Computed values

Q: What does HSE give for a Ge atom occupying an Al lattice site (GeAl) in In₃AlAs₄ (space group P4̄3m) (ordered phase of the alloy) (remark: this method missed its lab check)?
A: The highest stable defect charge state is 1 e and the lower end of the stable charge-state range is 0.00 e.

Task: estimate the r2SCAN+rVV10 on rescaled r2SCAN geometries result for C migration by the interstitial mechanism in Ni2Si (space group Pnma) (remark: not checked against measurements).
Answer: migration energy E_m along [010] excluding zero-point energy 0.89 eV and diffusion barrier along [010] with r2SCAN zero-point correction 0.85 eV

Q: What does ωB97M-V//ωB97X-D3(BJ) give for the gas-phase dissociation IrClBr⁺ → IrBr⁺ + Cl (remark: not checked against measurements; a ground state's spin is unsure)?
A: The D(0 K) is 2.87 eV.

Task: estimate the r2SCAN on r2SCAN+rVV10 geometries result for a surface O atom (bonded to Si, and to Hf of the adsorbate; 0.2 Å below the adsorbate-free surface's top heavy atom) beside the adsorbed product of the step O-H* + HfCl4 → O-HfCl3* + HCl on dried amorphous SiO2, with strained, exposed Si and 1.4 free OH per nm² (coverage 0.69 per nm²) (remark: one small patch, and a learned potential made the glass; the surface is metastable, as it has a lower form; the product may have lower forms).
Answer: Q_Bader of O (ground state) -1.41 e and q_Bader(O) with the core hole (hole charge included) -0.81 e

Q: What does CCSD(T)//ωB97X-D3(BJ) give for the gas-phase ion-pair formation e⁻ + GeMeBr → GeMe⁺ + Br⁻ + e⁻ (remark: not checked against measurements)?
A: The 0 K thermochemical threshold energy is 7.28 eV.

Q: What does RPBE//r2SCAN+rVV10 give for the etch step *Ga + *OH + HBr(g) → *Ga-Br + H2O(g) (HBr turning OH into H2O) on GaAs(110), with one OH on each top Ga and one H on each top As (1.35 nm² cell) (remark: not checked against measurements; a higher saddle may lie on the way; the saddle covers only a later part of the step; the saddle covers only part of the step; the surface is metastable, as it has a lower form)?
A: The reverse barrier from the adsorbed products is 0.73 eV.

Q: What does LAK on r2SCAN geometries give for an O atom (bonded to 2 In, 1 Ga and 1 Zn; 2.60 Å from the defect) at an O vacancy holding one H (charge -1; as H on metal; the missing O was bonded to 3 In and 1 Ga; nearest metals Ga at 1.6 Å, In at 1.7 Å, In at 2.3 Å, In at 2.5 Å and Ga at 3.7 Å) in amorphous In-Ga-Zn oxide (In:Ga:Zn = 3:2:1) (remark: such values missed their lab check; a learned potential made the glass; it may ionize in a larger cell; metals trap two of the electrons, and in HSE06 such forms are almost never as stable as charge +1)?
A: The C_Q(¹⁷O) is -3.34 MHz.

Q: What does ωB97X-D3(BJ) give for gaseous SbH2(iPr)⁻ (doublet, anion of: dihydrido(isopropyl)antimony) (remark: the ion is at best metastable)?
A: The highest Hirshfeld spin population of any monatomic H ligand on the central Sb atom is 0.14 and the Hirshfeld spin population on the isopropyl ligand is 0.30.

Task: estimate the HSE result for wz-ZnO with La and compensating vacancies on 8.33% and 4.17% of the cation lattice sites, respectively (fully relaxed, single Zn₄₂La₄O₄₈ SQS, single domain) (remark: not checked against measurements).
Answer: elastic tensor component C11 179 GPa, elastic tensor component C12 99 GPa, elastic tensor component C13 89 GPa, elastic tensor component C33 200 GPa and elastic tensor component C44 34 GPa

Task: estimate the r2SCAN-D4//ωB97X-D3(BJ) result for electron-impact dissociative attachment of BCl₃ gas forming BCl₂ and Cl⁻ (remark: not checked against measurements).
Answer: 0 K thermochemical threshold energy 1.37 eV

Task: estimate the HSE06 on r2SCAN geometries result for an O atom (bonded to 1 Ga and 3 Zn; 3.04 Å from the defect) at interstitial H (charge -1; as a hydroxyl; nearest metals Zn at 2.5 Å, Zn at 2.5 Å, Zn at 2.6 Å, Ga at 2.7 Å and In at 2.8 Å) in amorphous oxide with a metal composition of In:Ga:Zn = 1:1:2 (remark: such values missed their lab check; a learned potential made the glass; metals trap two of the electrons, and in HSE06 such forms are almost never as stable as charge +1; includes a lasting rearrangement of the glass).
Answer: C_Q(¹⁷O) -1.77 MHz

Q: What does RPBE ΔSCF on r2SCAN+rVV10 geometries give for a Br atom (in BBr2; bonded to B, and to Cu of the surface) of reacted BBr3 (split into BBr2 (on Cu) and Br (on Cu)) on clean (111) surface of copper (surface coverage 1.14 nm⁻²) (remark: its lab check passed, but had no case like this; other products may be lower)?
A: The Fermi-referenced Br 3d5/2 XPS binding energy calibrated to a single measured peak is 69.32 eV.

Task: estimate the r²SCAN result for a Fe–H defect pair (Feᵢ–Hᵢ) in c-Si (charge +1, Cs symmetry, local vibrational mode: the 2nd highest of 2, mainly a stretch of Si-H).
Answer: harmonic frequency ω 1253 cm⁻¹, harmonic vibrational frequency (64-site supercell, single k-point) 1300 cm⁻¹ and harmonic frequency with the defect's H replaced by D 896 cm⁻¹

Q: What does ωB97X-D3(BJ) give for gaseous RuH2Cl2 (name: dichlorodihydridoruthenium)?
A: The Ru–H interatomic distance (central atom to ligand) is 1.534 angstrom, the Ru–Cl interatomic distance (central atom to ligand) is 2.192 angstrom, the Cl-Ru-Cl bond angle is 167 deg, the ∠Cl–Ru–H is 95 deg and the H-Ru-H bond angle is 84 deg.

Q: What does r²SCAN give for a C dangling bond (backed by three Si) near the interface of SiO2 on the polar faces of 4H-SiC (0.8 Å into the 4H-SiC from interface 2, the C face, (000-1), of 4H-SiC against SiO2, total charge 0, reaction: C• + H2 → C-H + H) (remark: one path at one site in one model; the H2 is bound to the site; the released atom ends up bonded, not free; the same calculation in HSE06 missed its lab check)?
A: The apparent activation energy relative to the separated neutral dangling bond and gas-phase H₂ is 1.10 eV, the ΔE_FS vs. DB⁰ + H₂(g) is 0.18 eV and the total-energy change from separated reactants to separated products is 0.39 eV.

Task: estimate the ωB97M-V//r2SCAN+rVV10 result for the reaction O-H* + SiMe3(NMe2) → O-SiMe3* + HNMe2 (first ligand exchange) on Si0.5Ge0.5(100), with OH on each dimer's Si and H on its Ge, on alternate sides of the row (1.22 nm² simulation cell) (remark: not checked against measurements; one random arrangement of the alloy).
Answer: pre-reaction adsorption energy, negative when bound -0.79 eV, reaction energy from separated reactants to separated products -1.04 eV, reaction energy for the lowest-energy site found, between separated reactants and separated products -1.13 eV, reaction energy from separated reactants to adsorbed products, before desorption -1.38 eV and energy required to desorb the gaseous product 0.34 eV